Simulation summary

Compound, Space group, Case, Functional, Remark, Result
orthorhombic antimony trisulfide, -, N at an interstitial site (N_i), G0W0@r2SCAN + r2SCAN+rVV10 relaxation energies, a lower state may be missing; an unsure finite-size correction; a charge may not be stable; not converged with the cell's size; not checked against measurements, transition level (5+/4+) above Ev 0.50 eV
gaseous Nb(NtBu)H, -, name: (tert-butylimido)hydridoniobium, G0W0@ωB97X-D3(BJ)//ωB97X-D3(BJ), not checked against measurements, "binding energy of the occupied level numbered 7 from the HOMO, degenerate sets counted once 12.0 eV; binding energy of the occupied level numbered 8 from the HOMO, degenerate sets counted once 12.1 eV; binding energy of the occupied level numbered 9 from the HOMO, degenerate sets counted once 13.0 eV; binding energy of the occupied level numbered 10 from the HOMO, degenerate sets counted once 13.7 eV; binding energy of the occupied level numbered 11 from the HOMO, degenerate sets counted once 15.0 eV; binding energy of the occupied level numbered 12 from the HOMO, degenerate sets counted once 15.1 eV"
a-HfO2 terminated by OH at an areal density of 6.7 nm⁻², -, "band of the antisymmetric Si-C stretch of CH3 bonded to Si (mixed with the rock of CH3 bonded to Si; 2 modes per cell) at the reacting site after the step O-H* + SiMe3(NMe2) → O-SiMe3* + HNMe2, 1.2 nm² supercell", rev-vdW-DF2, "one small patch, and a learned potential made the glass; the product may have lower forms", average bond length for the stretching mode 1.884 Å
regular Si-O bond near the interface of SiO2 on Si(001), -, "0.5 Å into the Si from interface 1, total charge 0, reaction: Si-O + H2O → Si-OH + H-O", r2SCAN + transition-state theory with a kT/h prefactor, one path at one site in one model; not checked against measurements, "log10 of the forward rate constant (s⁻¹) from the ZPE-corrected barrier at 125 °C -5.1; log10 of the forward rate constant (s⁻¹) from the ZPE-corrected barrier at 400 °C 2.5; log10 k_−1 (k_−1 in s⁻¹, reverse step, ZPE-corrected) at 125 °C 4.3; log10 k_−1 (k_−1 in s⁻¹, reverse step, ZPE-corrected) at 400 °C 8.0"
"RuAl (CsCl prototype), Σ3 (112)[1-10] symmetric tilt grain boundary, Si on Ru site", -, area per solute atom of 0.87 nm², DFT-r2SCAN, not checked against measurements; the host has moments that may be an artifact, "solute binding energy at the most stable site relative to a substitutional site in bulk RuAl, negative if bound -0.74 eV"
"H-covered Au(100) at a coverage of 17.8 H atoms/nm², starting from the clean surface", -, "removal of one surface atom as Au(g), surface unit cell of 1.34 nm²", rev-vdW-DF2//r2SCAN+rVV10, "not checked against measurements; a rebuilt layer, which a real surface needn't reach; an upper bound", "removal energy at the easiest site found, with any ligands taken from the surface 3.55 eV"
amorphous phase of In-Ga-Zn-O with 3:2:1 cation stoichiometry, -, "In atom (bonded to 5 O; 3.52 Å from the defect) at interstitial H (charge +1; as a hydroxyl; nearest metals In at 2.5 Å, In at 2.5 Å, In at 2.6 Å, In at 3.1 Å and Ga at 3.3 Å)", DFT-r2SCAN, "not checked against measurements; a learned potential made the glass; without the cell's charged background, about 0.2 eV higher per unit of positive charge; with the core hole its sign may differ", "initial-state In 1s binding energy relative to the average for indium in the defect-free film 0.46 eV; In 1s BE shift (initial state only, same atom, defective minus pristine) 0.01 eV"
the gas-phase ligand exchange Rh(CH3)3F3 + Al(CH3)3 → Rh(CH3)4F2 + Al(CH3)2F, -, -, ωB97X-D3(BJ), "a species has a lower, rearranged form", ΔS_rxn at 298 K and 1 bar -16.6 J/(mol K); ΔZPE of reaction 14.2 kJ/mol
tungsten mononitride, "Pm-3m, no. 221", "one B atom captured by the N monovacancy, B adjacent to 6 W", r2SCAN+rVV10 on rescaled r2SCAN geometries, not checked against measurements; a site further from the vacancy may bind it more, "interstitial B–vacancy binding energy without zero-point correction (positive = attractive) -0.04 eV; trapping energy of interstitial boron at the vacancy (positive if trapping is favourable, including r2SCAN zero-point energy) -0.04 eV"
"gallium zinc oxide (amorphous, 2 Ga per 1 Zn)", -, "Ga atom (with a share of the trapped electrons; neighbours O at 1.82, 1.88 and 1.93 Å; nearest metal Ga at 2.44 Å; 5.41 Å from the defect) at interstitial H (charge -1; as a hydroxyl; nearest metals Ga at 2.4 Å, Zn at 2.5 Å, Zn at 2.7 Å, Ga at 3.2 Å and Ga at 3.2 Å)", HSE06 ΔSCF on r2SCAN geometries, "not checked against measurements; a learned potential made the glass; metals trap two of the electrons; without the cell's charged background, about 0.2 eV higher per unit of positive charge", "Ga 2p chemical shift in binding energy, referenced to the average of all Ga sites in the defect-free film -0.85 eV"
"indium gallium oxide (amorphous, 2 In per 1 Ga)", -, "O atom (bonded to 3 In and 1 Ga; 3.21 Å from the defect) at an O vacancy (charge 0; the missing O was bonded to 2 In and 1 Ga; nearest metals Ga at 1.5 Å, In at 1.9 Å, In at 2.4 Å, In at 3.2 Å and Ga at 3.3 Å)", LAK on r2SCAN geometries, such values missed their lab check; a learned potential made the glass, C_Q (e²qQ/h) of ¹⁷O -1.50 MHz
silicon carbide, "F-43m, no. 216", hydrostatic tensile loading, DFT-r2SCAN, -, stress under hydrostatic tension at 12% mean linear strain 38.6 GPa; stress under hydrostatic tension at 14% mean linear strain 39.7 GPa; stress under hydrostatic tension at 16% mean linear strain 40.0 GPa; stress under hydrostatic tension at 18% mean linear strain 39.7 GPa; stress under hydrostatic tension at 20% mean linear strain 38.9 GPa
elementary step N2H4* → NH2NH* + H* on EtCp-covered Mo(110) (2.3 EtCp nm⁻²), -, 1.75 nm² surface supercell, RPBE//rev-vdW-DF2, the clean surface's cell may differ in width, "transition-state destabilisation relative to the clean surface, both energies referenced to the gas (positive = less stable) 1.05 eV"
"the aqueous conversion of [Zr(C4H2O4)(OH)2(H2O)2] (distorted octahedral, singlet, ligand bound by 2 carboxyl O) to [Zr(C4H2O4)(OH)2(H2O)3] (capped trigonal prismatic, singlet, ligand bound by 2 carboxyl O)", -, "balanced by liquid water; ligand, in any protonation state: maleate", LC-ωPBE-D3(BJ)/SMD//B3LYP-D4 with no outer waters, not checked against measurements, "standard Gibbs energy change (ΔG°, 25 °C) 23.9 kJ/mol"
"gallium zinc oxide (amorphous, 5 Ga per 1 Zn)", -, "12 Zn atoms, pristine structure from quench run 4", DFT-r2SCAN, not checked against measurements; a learned potential made the glass, mean initial-state ΔEB(Zn 1s) for the 8 sites with Zn–O coordination number 4 (zero at the mean of all Zn sites) 0.00 eV; mean initial-state ΔEB(Zn 1s) for the 3 sites with Zn–O coordination number 5 (zero at the mean of all Zn sites) -0.15 eV
amorphous phase of In-Ga-Zn-O with 5:1:6 cation stoichiometry, -, "O atom (bonded to 2 In, 1 Ga and 1 Zn; to 1 In, 1 Ga and 1 Zn without the defect; 2.93 Å from the defect) at interstitial H (charge -1; as a hydroxyl; nearest metals Zn at 2.4 Å, In at 2.4 Å, Zn at 2.4 Å, In at 2.5 Å and Zn at 2.9 Å)", LAK on r2SCAN geometries, "such values missed their lab check; a learned potential made the glass; the structure isn't a minimum in HSE06; it may ionize in a larger cell; metals trap two of the electrons, and in HSE06 such forms are almost never as stable as charge +1", C_Q (e²qQ/h) of ¹⁷O 2.91 MHz
hydroxyl-covered α-Al2O3(0001) bearing 5.1 bridging and 5.1 terminal OH per nm², -, "Cl atom (in BCl2; bonded to B; one of 2 alike) of reacted BCl3 (split into BCl2 (on O) and Cl (on Al)), surface coverage 0.73 nm⁻²", PBEsol ΔSCF on r2SCAN+rVV10 geometries, not checked against measurements; other products may be lower, ΔBE(Cl 2p3/2) vs. Cl bonded to B in BCl3(g) -2.03 eV
anatase titanium dioxide, "I4_1/amd, no. 141", "Ni-for-Ti substitution (Ni_Ti), charge +1, spin 1/2, about Cs symmetry, nucleus: Ti with 6 O at 1.87 to 2.39 Å, 2.39 Å from the atom with the most spin", r2SCAN on HSE06 geometries, "not checked against measurements; a lower, rearranged state exists", quadrupole coupling constant eQV_zz/h for titanium-47 32.9 MHz
one excess Ti atom in amorphous Si-rich silicon nitride (SiN) hydrogenated to 13 at.% H, -, averaged over the lowest-energy site in each cell, HSE06 on r2SCAN geometries, not checked against measurements; the glass is a bond-switching model; the guest binds to a flaw of the glass in some cells; charge or spin leaves the guest in some cells; an electronic state is unsure; inside a band, transition level (4+/3+) above Ev -0.94 eV
Ru(10-10) + 1.1 O nm⁻² (terrace), -, "etch step *RuO2 + *O → RuO3(g) (the Ru is an adatom, and takes O from the terrace), surface unit cell of 0.92 nm²", r2SCAN+rVV10, its electronic state is in doubt; r2SCAN+rVV10's magnetism here may be an artefact; the saddle may be that of another motion, zero-point vibrational energy correction to the activation barrier -0.01 eV
monoclinic ZrO2, P21/c, "Te on O's site, charge +1, spin 1/2, on the O site with 3 Zr at a mean 2.09 Å, about C1 symmetry, nucleus: O with 3 Zr at 2.05 to 2.31 Å, 2.64 Å from the atom with the most spin", r2SCAN on HSE06 geometries, this charge is never the stable one; in a test radical the isotropic part was over 25% off the all-electron value, ¹⁷O isotropic hyperfine coupling constant -24.9 MHz; anisotropic part b of the ¹⁷O hyperfine interaction (A∥ = a_iso + 2b) -15.0 MHz
"hydroxylated wurtzite ZnO(0001), with 5.6 bridging OH per nm²", -, "surface O atom (bonded to H and Zn, and to Si of the adsorbate; donating an H bond to O; 0.7 Å above the adsorbate-free surface's top heavy atom) beside intact adsorbed SiH4, coverage 0.92 per nm²", PBEsol ΔSCF on r2SCAN+rVV10 geometries, "its lab check passed, but had no case like this; the slab has an unscreened polarization field; the slab's own field lowers the top's lines by roughly 0.2 eV against the substrate's; at best metastable, as a reacted form is lower; a bond of the surface opens", "O 1s core-level binding energy (CLBE, from the surface's pre-adsorption vacuum level, aligned to one measured peak) 535.13 eV; ΔBE(O 1s) vs. the substrate peak 1.60 eV"
(101) surface of α-cristobalite SiO2 with 4.9 Q³ silanols per nm², -, "reaction O-SiH3* + MeOH → O-SiH2(OMe)* + H2 (co-reactant's ligand exchange; following O-H* + SiH3(NiPr2) → O-SiH3* + HNiPr2; the grafted Si is bonded to one O of the surface), 1.63 nm² surface cell", r2SCAN+rVV10, -, length of the newly formed Si–O bond in the product 1.65 Å; length of the newly formed H–O bond in the product 0.99 Å
reaction AlH(CH3)2* → Al(CH3)2* + H* on Al-terminated γ-TiAl(110) precovered with 17.5 F per nm², -, 1.37 nm² surface supercell, harmonic transition-state theory on r2SCAN+rVV10//rev-vdW-DF2, "the same calculation in rev-vdW-DF2 missed its lab check on clean surfaces' barriers; the layer has a lower arrangement that the search missed; the barrier may be too high, as the path starts above the reactants' lowest state; the surface itself rearranges; the layer rearranges into a higher form than its reference, and a lower one may exist; the search may have missed a lower arrangement of the layer; may include a further rebuilding of the surface; any barrier to entering the layer is left out; the slab's lower magnetic state isn't used", "log10 of the reactive sticking probability at 300 °C, assuming no blocking by the layer -4.4"
Mo-for-Si substitution at the Si-terminated CoSi2(111)/N-terminated TaN(0001) (WC-type) CSL interface, -, "site of lowest segregation energy, one solute atom per 0.86 nm², near-coincidence match of 7:12 surface cells, in-plane rotation 10.9°, misfit accommodated by straining TaN -2.2% and -2.2%", DFT-r2SCAN, "an idealized interface, with no sites tried inside the TaN; a lower structure may exist; the clean interface may be only metastable", closest Mo-N separation at the solute atom 1.88 Å; closest Mo-Co separation at the solute atom 2.40 Å; Bader charge of the Mo solute 1.48 e; Voronoi cell volume of the Mo solute 10.7 Å³
gas-phase dissociative ionization e⁻ + SiF3(hmds) → SiF2(hmds)⁺ (rearranged) + F + 2 e⁻, -, hmds: bis(trimethylsilyl)amido, ωB97M-V//ωB97X-D3(BJ), not checked against measurements, "Eth (thermochemical, 0 K) 12.32 eV"
"Si0.5Ge0.5(100)-(2×1), with one Cl on each dimer atom", -, "etch step (*GeCl)(*Si)2SiCl + Cl2(g) → (*Si)2SiCl2 + *GeCl2 (Cl2 breaking the Si-Ge dimer bond), at the Si that starts bonded to Cl at 2.05, Si at 2.34, Si at 2.36 and Ge at 2.47 Å, whose 2.47 Å bond breaks, 1.22 nm² cell", r2SCAN+rVV10, one random arrangement of the alloy, length of the newly formed Si–Cl bond in the product 2.09 Å; length of the newly formed Ge–Cl bond in the product 2.23 Å
atomic carbon adsorbed on Al-terminated NiAl(100), -, -, r2SCAN+rVV10//rev-vdW-DF2, the same calculation in rev-vdW-DF2 missed its lab check, formation energy ΔEf with respect to gaseous CH4 and H2 1.08 eV
reaction Si2Cl6* → 2 SiCl3* on Si-terminated tetragonal MoSi2(112) precovered with 16.9 Si per nm², -, 1.24 nm² surface supercell, harmonic transition-state theory on RPBE//rev-vdW-DF2, "the layer has a lower arrangement that the search missed; the surface itself rearranges; counts from the reactant's rearranged layer; a lower path, on which other bonds change too, may exist; DFT didn't follow the whole path; may be too fast, as any rise to the separated fragments isn't counted", log10 of the reactive sticking coefficient at 300 °C -18.9
HfZrO4, Pc, "Sr on Hf's site next to Ta on Hf's site, polar orthorhombic phase, Hf and Zr in alternate (001) planes, charge 0, spin 1/2, about C1 symmetry, nucleus: Hf with 7 O at 2.03 to 2.26 Å, 2.08 Å from the atom with the most spin", PBEsol on HSE06 geometries, this charge is never the stable one; the isotropic part lacks core polarization, A_iso(¹⁷⁷Hf) -18.4 MHz; axial part (A∥ − A_iso)/2 of the ¹⁷⁷Hf hyperfine tensor -0.74 MHz
clean Ir(111), -, "band of the antisymmetric Si-F stretch of F bonded to Si (the higher in wavenumber of 2 such; one mode per cell) at the reacting site before the step F* + SiF3* → SiF4 (earlier: SiF4 dissociates at its bond to F), 1.0 nm² supercell", DFT-PBEsol, -, average bond length for the stretching mode 1.595 Å
one Ag solute atom at a substitutional site 1.7 Å under the FM Ni(100) surface, -, -, rev-vdW-DF2, this method missed its lab check on pure metals, "Ag-for-Ni substitutional energy E_subst (reference states: pure solid Ag, pure ferromagnetic solid Ni) 1.21 eV; solute segregation energy (zero at the corresponding site 5.2 Å deep, negative where this site is more stable) 0.11 eV"